r2SCAN run on tetragonal MnPdZn₂ (space group I4/mmm, no. 139) finished: magnitude of the Pd quadrupole coupling constant = 46.9 MHz, highest NQR transition frequency for Pd = 13.7 MHz, Vzz at the Zn nucleus = -2.65 ×10²¹ V/m², zinc electric field gradient (EFG) asymmetry parameter = 0.27, magnitude of the Zn quadrupole coupling constant = 7.81 MHz, highest NQR transition frequency for Zn = 2.31 MHz
r2SCAN run on MoPt2Zn (space group P4/mmm) finished: absorptive part of the interband relative permittivity at 3 eV = 19, absorptive part of the interband relative permittivity at 5 eV = 9.9
r2SCAN run on triclinic Lu₄Hf₃O₁₂ (space group P-1, no. 2) finished: elastic modulus c45 = -3.5 GPa, elastic modulus c46 = 2.1 GPa, elastic modulus c56 = 5.7 GPa
r2SCAN+rVV10 run on monoclinic RuBrCl₆ (space group C2/c, no. 15) finished: Ru 4d PDOS per atom integrated over occupied states = 6.1, occupied Ru 4d band center relative to the valence band maximum = -3.59 eV, Br 4p PDOS per atom integrated over occupied states = 4.8, occupied Br 4p band center relative to the valence band maximum = -1.88 eV, Cl 3p PDOS per atom integrated over occupied states = 5.2, occupied Cl 3p band center relative to the valence band maximum = -2.18 eV
r2SCAN run on Lu5GaS9 (space group P-1) finished: elastic modulus c24 = -3.9 GPa, elastic modulus c25 = 1.4 GPa, elastic modulus c26 = 1.9 GPa, elastic modulus c34 = 5.8 GPa, elastic modulus c35 = 1.9 GPa, elastic modulus c36 = -1.2 GPa
r2SCAN run on rhombohedral Y₃In₄ (space group R-3, no. 148) finished: dNN(Y–In) = 3.12 Å, NN In–In separation = 3.16 Å
r2SCAN run on tetragonal Y₂ScAu₃ (space group P4/mmm, no. 123) finished: volume-normalised absorption cross-section of a small spherical particle in water over 400–700 nm = 28 μm²/μm³, volume-normalised absorption cross-section of a small spherical particle in water over 700–1350 nm = 7.2 μm²/μm³
r2SCAN run on tetragonal Ti₂RuIn (space group P4/mmm, no. 123) finished: magnitude of the Ru quadrupole coupling constant = 72.8 MHz, highest NQR transition frequency for Ru = 21.9 MHz, Vzz at the In nucleus = -4.54 ×10²¹ V/m², indium electric field gradient (EFG) asymmetry parameter = 0.00, magnitude of the In quadrupole coupling constant = 84.8 MHz, highest NQR transition frequency for In = 14.1 MHz
r2SCAN+rVV10 run on orthorhombic C₆H₁₀O (space group P2₁2₁2₁, no. 19) finished: Vzz at the O nucleus = -18.2 ×10²¹ V/m², oxygen electric field gradient (EFG) asymmetry parameter = 0.31, magnitude of the O quadrupole coupling constant = 11.3 MHz, highest NQR transition frequency for O = 3.32 MHz
r2SCAN run on Li2CuPdCl6 (space group P1) finished: E_form = -1.21 eV per atom
r2SCAN run on trigonal LaCu₃S₃ (space group P-31m, no. 162) finished: magnitude of the Cu quadrupole coupling constant = 10.2 MHz, highest NQR transition frequency for Cu = 5.10 MHz, Vzz at the S nucleus = 1.09 ×10²¹ V/m², sulfur electric field gradient (EFG) asymmetry parameter = 0.56, magnitude of the S quadrupole coupling constant = 1.82 MHz, highest NQR transition frequency for S = 0.957 MHz
r2SCAN run on rhombohedral Y₃Ag₄SnS₈ (space group R-3m, no. 166) finished: Vzz at the Y nucleus = 2.64 ×10²¹ V/m², yttrium electric field gradient (EFG) asymmetry parameter = 0.27, Vzz at the Sn nucleus = 0.73 ×10²¹ V/m², tin electric field gradient (EFG) asymmetry parameter = 0.00
r2SCAN run on monoclinic Sr₂CaPtO₆ (space group P2₁/c, no. 14) finished: normalized volume derivative of the magnetic moment, (V/M)(dM/dV) = 0.04, bulk modulus (K) = 123 GPa
r2SCAN run on tetragonal Ca₂MgPd₃Al₄ (space group P-4m2, no. 115) finished: hyperbolic bandwidth = 0.00 eV, mean imaginary part of the interband dielectric function from 800 to 2500 nm = 39
r2SCAN run on La2Au4Al3Sn (space group P-4m2) finished: real dielectric function ε1(633 nm) = -2.5, ε″(633 nm) = 21
r2SCAN run on ScTi2S4 (space group C2/m) (remark: With all its spins parallel, the crystal lies 7.3 meV per spin above this order in r2SCAN, which is far less than in the model. So its spins don't follow the model, and none of these values can be relied on) finished: average spin moment per Ti atom including induced moments = 0.65 μB
r2SCAN run on orthorhombic Ti₃PdN (space group Cmcm, no. 63) finished: real dielectric function ε1(633 nm) = -2.5, ε″(633 nm) = 22
r2SCAN run on orthorhombic CaMgGeO₄ (space group Pnma, no. 62) finished: K/μ = 1.92, speed of sound (longitudinal) = 6.90 km/s, transverse sound velocity = 3.82 km/s, average sound velocity = 4.26 km/s, θD = 542 K, lower limit of lattice thermal conductivity = 1.5 W/(m·K)
r2SCAN run on tetragonal MnCuAu (space group I4mm, no. 107) finished: E_form = -0.19 eV per atom
r2SCAN+rVV10 run on TaOBr2Cl (space group C2/m) finished: E_form = -1.79 eV per atom
r2SCAN+U+rVV10 run on Fe5(TeO3)6Cl2 (space group P1) finished: dNN(Te–O) = 1.88 Å, dNN(Fe–O) = 1.94 Å, dNN(Te–Cl) = 2.94 Å
r2SCAN run on tetragonal LaMgPdGe₂ (space group I-4m2, no. 119) finished: R at λ = 450 nm = 48 %, R at λ = 550 nm = 47 %, R at λ = 633 nm = 45 %, R at λ = 650 nm = 45 %
r2SCAN run on monoclinic AgMg₂WO₆ (space group P2₁/c, no. 14) finished: average volume of silver atoms by Bader partitioning = 15.5 Å³, average volume of magnesium atoms by Bader partitioning = 4.9 Å³, average volume of tungsten atoms by Bader partitioning = 8.5 Å³, average volume of oxygen atoms by Bader partitioning = 13.2 Å³
r2SCAN run on rhombohedral Na₄Np₃VS₈ (space group R-3m, no. 166) finished: Np 6d partial density of states at the Fermi level per eV per Np atom = 0.076, Np 5f partial density of states at the Fermi level per eV per Np atom = 0.69, V 3d partial density of states at the Fermi level per eV per V atom = 0.018, S 3p partial density of states at the Fermi level per eV per S atom = 0.049